DFT results

Calculations on the gas-phase dissociative electron attachment e⁻ + HfCp(OMe)3 → HfCp(OMe)2⁻ + OCH3 with PBE0-D3(BJ)//ωB97X-D3(BJ) (remark: not checked against measurements) yield a thermochemical threshold at 0 K of 4.64 eV. With ωB97M-V//ωB97X-D3(BJ), we obtain for dissociative electron attachment to gas-phase PbH<sub>2</sub> yielding H⁻ and PbH (remark: not checked against measurements) a thermochemical threshold at 0 K of 1.41 eV. With PBE0-D3(BJ)//ωB97X-D3(BJ), we obtain for the CF<sub>2</sub>Cl⁻ + Cl dissociation channel of electron attachment to an isolated CF<sub>2</sub>Cl<sub>2</sub> molecule (remark: not checked against measurements) a thermochemical threshold at 0 K of 1.57 eV. With PBE0-D3(BJ)//ωB97X-D3(BJ), we obtain for the gas-phase ion-pair formation e⁻ + CH2=CF → CF⁺ + CH2⁻ + e⁻ (parent molecule: 1-fluorovinyl radical) (remark: not checked against measurements) a thermochemical threshold at 0 K of 14.31 eV.